DFT results

gaseous GeS2, name: germanium disulfide by ωB97X-D3(BJ) → Ge(center)–S(ligand) distance 1.983 Å, angle S-Ge-S 180 deg
transition state 1 of the GeH2(OH)-SGeH3 + OH⁻ reaction in water (Ge–S scission, cluster model of GeS2), 3 further explicit waters, etchant at 1 mol/L, associative path; at this point: Ge-O forms and H transfer by B3LYP-D4/C-PCM → interatomic distance r(Ge-S) for the bond to the departing group 2.380 Å, absolute value of the imaginary frequency 692 1/cm, germanium–oxygen separation along the forming bond 2.222 Å, attack angle relative to the bond to the leaving group 177 deg